compound; case; functional; remark; IR band strength gained per cell, quoted for a single line with the same peak height [km/mol]
Si(111) with each topmost Si atom capped by a single OH group; gain peak (mostly the symmetric C-H stretch of CH3 bonded to Si) in the infrared difference spectrum (after less before, reacting groups only, field normal to the surface, 20 cm-1 line width) of the step O-H* + SiMe3(NMe2) → O-SiMe3* + HNMe2, 1.2 nm² cell; r2SCAN+rVV10; "not checked against measurements; an idealized termination; the product may have lower forms"; 9.7
hydroxylated α-cristobalite SiO2(101) (single silanols, 4.9 OH/nm²); gain peak (mostly the symmetric C-H stretch of CH2 bonded to two C) in the infrared difference spectrum (after less before, reacting groups only, field normal to the surface, 20 cm-1 line width) of the step Ru(chd)(CO)3 → Ru(chd)(CO)2* + CO (chd = 1,3-cyclohexadiene), 1.6 nm² cell; r2SCAN+rVV10; "not checked against measurements; the product may have lower forms"; 35